Calculated properties

Crystal & Space group & System & Method & Result \\
\hline
wurtzite BeO & P63mc & +5.4% shear strain between [11-20] and [0001] & GGA-PBEsol & total energy per atom referenced to zero strain 8.579 meV atom⁻¹; shear stress τ 7.359 GPa \\
SrCa2F6 & P-31m & -0.8% biaxial strain in the (0001) plane & r²SCAN & total energy per atom referenced to zero strain 0.450 meV atom⁻¹; average of the two in-plane principal stresses (tension taken as positive) -0.531 GPa \\
rhombohedral antimony(III) telluride & No. 166 & +1.2% [11$\bar{2}$0]/[0001] shear strain & DFT-LDA & total energy per atom referenced to zero strain 0.593 meV atom⁻¹; shear stress τ 0.500 GPa \\
stannite Cu2ZnSiTe4 & I-42m & +2.4% biaxial strain in the (100) plane & DFT-LDA & total energy per atom referenced to zero strain 6.491 meV atom⁻¹; average of the two in-plane principal stresses (tension taken as positive) 1.633 GPa \\
GeSi7 & P-4m2 & +3% biaxial strain in the (001) plane & DFT-LDA & total energy per atom referenced to zero strain 17.56 meV atom⁻¹; average of the two in-plane principal stresses (tension taken as positive) 4.414 GPa \\
Ag$_{3}$NbS$_{2}$TeSe & No. 8 & biaxially strained by +2% in the (001) plane, cell otherwise fixed & GGA-PBEsol & total energy per atom referenced to zero strain 4.728 meV atom⁻¹; average of the two in-plane principal stresses (tension taken as positive) 1.305 GPa \\
high-pressure δ-vanadium(V) oxide & - & +1.5% [001]/[010] shear strain & GGA-PBEsol & total energy per atom referenced to zero strain 0.358 meV atom⁻¹; shear stress τ 0.761 GPa \\
Mg$_{2}$H$_{2}$O$_{3}$ & No. 164 & -1% strain applied along the [11$\bar{2}$0] axis & PET-OMAD-S+D3(BJ) (machine-learned potential) & total energy per atom referenced to zero strain 0.525 meV atom⁻¹; stress along the uniaxial loading direction (positive for tension) -2.049 GPa \\